Calculated properties

Compound	Symmetry	Case	Theory	Remark	Result	experiment
CoPdNi4	C2/m	+3% uniaxial strain along [100], other dimensions held	DFT-r2SCAN	-	DOS near EF (about ±0.2 eV) 0.944 states/eV per atom; spin polarization near the Fermi level -70.02 %; highest spin moment of any atom 2.072 μB; total energy per atom referenced to zero strain 8.211 meV per atom; axial stress under uniaxial loading (tensile positive) 7.552 GPa	-
D03 triiron aluminide	-	(111)-plane biaxial strain: -2%	DFT-PBEsol	-	DOS near EF (about ±0.2 eV) 0.931 states/eV per atom; average band velocity magnitude at EF 2.202 10⁵ m/s; spin polarization near the Fermi level -19.43 %; highest spin moment of any atom 2.233 μB; magnetocrystalline anisotropy energy (positive for an easy axis) 0.028 meV per atom; volumetric magnetocrystalline anisotropy Kmc (positive for easy axis, negative for easy plane) 0.403 MJ/m³	unstrained Fe3Al (D03, Fm-3m): ordered moment = 1.46 μB (for Fe, 298 K, A site, neutron diffraction); unstrained Fe3Al (Fe3Al-type ordered, Fm-3m): magnetic anisotropy constant = -0.008 MJ/m³ (298 K, K1, annealed, ordered)
hafnium vanadium sulfide Hf2VS6	R-3	-	PBEsol+SOC	-	DOS near EF (about ±0.2 eV) 0.493 states/eV per atom; highest spin moment of any atom 1.036 μB; magnitude of the largest atomic orbital magnetic moment 0.013 μB	-
HfRhIn5	P4/mmm	at 1 GPa	DFT (LDA)	-	DOS near EF (about ±0.2 eV) 0.404 states/eV per atom	-
Hf2NbAl intermetallic	Cmcm	-3% strain applied along the [001] axis	TASK	-	DOS near EF (about ±0.2 eV) 0.705 states/eV per atom	-
WMoRuCu intermetallic	Pmm2	-	DFT-PBEsol	-	DOS near EF (about ±0.2 eV) 0.748 states/eV per atom; average band velocity magnitude at EF 3.937 10⁵ m/s	-
Ca2MgAg4Ga3 intermetallic	P-4m2	-	DFT (LDA)	-	DOS near EF (about ±0.2 eV) 0.488 states/eV per atom	-
MgRh4Al3	Cmmm	+0.5% biaxial strain in the (001) plane	MS-PBEl	-	DOS near EF (about ±0.2 eV) 0.173 states/eV per atom	-
BaPd2Cd intermetallic	Pmmn	same cell size and shape as BaPd2Ga	DFT-HSE06	-	DOS near EF (about ±0.2 eV) 0.252 states/eV per atom	-
Pd2Ni2Al intermetallic	I4/mmm	-	WC	-	DOS near EF (about ±0.2 eV) 0.932 states/eV per atom; spin polarization near the Fermi level -56.09 %; highest spin moment of any atom 0.578 μB	-
MnFePdNi intermetallic	P2/m	-	optB88-vdW	not the ground state	DOS near EF (about ±0.2 eV) 0.888 states/eV per atom; average band velocity magnitude at EF 3.092 10⁵ m/s; spin polarization near the Fermi level -46.66 %; highest spin moment of any atom 3.328 μB	-
dimanganese boride	I4/mcm	(001)-plane biaxial strain: +3%, cell clamped out of plane	vdW-DF2	-	DOS near EF (about ±0.2 eV) 1.066 states/eV per atom; total energy per atom referenced to zero strain 31.34 meV per atom; mean in-plane stress σ∥ (positive = tensile) 17.16 GPa	-
IrNi5 intermetallic	P-62m	(0001)-plane biaxial strain: +1.5%	rMS-RPBEl	-	DOS near EF (about ±0.2 eV) 1.322 states/eV per atom; spin polarization near the Fermi level -60.42 %; highest spin moment of any atom 0.811 μB	-
TiFe4Ir	F-43m	+1.2% uniaxial strain along [001]	DFT-r2SCAN	doubtful	DOS near EF (about ±0.2 eV) 0.854 states/eV per atom; spin polarization near the Fermi level -58.35 %; highest spin moment of any atom 2.722 μB; mL (most magnetic element) 0.083 μB; total energy per atom referenced to zero strain 1.090 meV per atom; axial stress under uniaxial loading (tensile positive) 2.251 GPa	-
palladium platinum carbide Pd2PtC2	C2	(010)-plane biaxial strain: -1.5%	MS-B86bl	-	DOS near EF (about ±0.2 eV) 0.423 states/eV per atom	-
Ru2Co3Ga intermetallic	Cmmm	-	DFT-r2SCAN	-	DOS near EF (about ±0.2 eV) 0.869 states/eV per atom; spin polarization near the Fermi level -2.69 %; highest spin moment of any atom 1.375 μB	-
gold lead germanide Au5PbGe	P4/mmm	-	HSEsol	-	DOS near EF (about ±0.2 eV) 0.270 states/eV per atom; G_VRH 10.01 GPa; VRH Young's modulus 29.17 GPa; single-crystal elastic constant C11 128.1 GPa; single-crystal elastic constant C12 98.41 GPa; single-crystal elastic constant C13 102.8 GPa	-
MgIr2Ga2 intermetallic	P4/mbm	-	DFT-PBEsol	-	DOS near EF (about ±0.2 eV) 0.249 states/eV per atom	-
Pt4GeTe5	R-3m	-	DFT-PBEsol	-	DOS near EF (about ±0.2 eV) 0.445 states/eV per atom; G_VRH 39.95 GPa; VRH Young's modulus 107.0 GPa; single-crystal elastic constant C11 165.2 GPa; single-crystal elastic constant C12 72.27 GPa; single-crystal elastic constant C13 97.01 GPa	-
TiAu4 intermetallic	I4/m	+1.5% strain applied along the [100] axis	DFT (LDA)	-	DOS near EF (about ±0.2 eV) 0.676 states/eV per atom	-
Zr3TaGa2	P-3m1	-	DFT-r2SCAN	-	DOS near EF (about ±0.2 eV) 0.752 states/eV per atom	-
HfPd7 intermetallic	Fm-3m	pressurized to 1.5 GPa	DFT-PBEsol	-	DOS near EF (about ±0.2 eV) 0.894 states/eV per atom	-
TiPt2Al intermetallic	P4/mmm	(001)-plane biaxial strain: -3%, cell clamped out of plane	DFT-PBEsol	-	DOS near EF (about ±0.2 eV) 0.523 states/eV per atom; average band velocity magnitude at EF 4.359 10⁵ m/s; total energy per atom referenced to zero strain 39.03 meV per atom; mean in-plane stress σ∥ (positive = tensile) -15.67 GPa	-
InB3P3As	Cm	(001)-plane biaxial strain: +0.5%	DFT-PBEsol	-	DOS near EF (about ±0.2 eV) 0.058 states/eV per atom; total energy per atom referenced to zero strain 0.422 meV per atom; mean in-plane stress σ∥ (positive = tensile) 1.007 GPa	-
Fe7Ni3 intermetallic	C2/m	-	DFT (LDA)	-	DOS near EF (about ±0.2 eV) 1.618 states/eV per atom; spin polarization near the Fermi level 13.80 %; highest spin moment of any atom 1.989 μB	-
zirconium tantalum carbide ZrTa5C4	P3m1	-	DFT-PBEsol	-	DOS near EF (about ±0.2 eV) 0.557 states/eV per atom	-
Sn6GeSi3	R3m	(0001)-plane biaxial strain: +1.5%	DFT-r2SCAN	doubtful: the k-mesh, or the interpolation on it, may be too coarse	DOS near EF (about ±0.2 eV) 0.071 states/eV per atom	-
lead germanide PbGe9	I-4m2	(100)-plane biaxial strain: +1%, cell clamped out of plane	DFT-r2SCAN	-	DOS near EF (about ±0.2 eV) 0.054 states/eV per atom; total energy per atom referenced to zero strain 1.926 meV per atom; mean in-plane stress σ∥ (positive = tensile) 1.428 GPa	-
Y5P4Sb	R-3m	-3% biaxial strain in the (10-10) plane	v2-sregTM	-	DOS near EF (about ±0.2 eV) 0.156 states/eV per atom	-
Cr4Zn2CAs	P-3m1	-	DFT-r2SCAN	-	DOS near EF (about ±0.2 eV) 0.626 states/eV per atom; spin polarization near the Fermi level 26.59 %; highest spin moment of any atom 3.460 μB	-
calcium aluminum oxide Ca6Al2O	Fm-3m	-	DFT-PBEsol	-	DOS near EF (about ±0.2 eV) 1.084 states/eV per atom; single-crystal elastic constant C11 34.21 GPa; single-crystal elastic constant C12 40.47 GPa; single-crystal elastic constant C44 34.56 GPa	-
ZrTiSe2S2	P2/m	+0.75% biaxial strain in the (100) plane	rev-vdW-DF2	-	DOS near EF (about ±0.2 eV) 0.128 states/eV per atom; total energy per atom referenced to zero strain 0.851 meV per atom; mean in-plane stress σ∥ (positive = tensile) 1.008 GPa	-